{"compound": "Ni3Mo2Al", "space_group": "P4/mmm, no. 123", "method": "GGA-PBEsol", "bulk modulus [GPa]": 229}
{"compound": "YIrIn", "space_group": "C2/m, no. 12", "method": "HSE", "bulk modulus [GPa]": 88}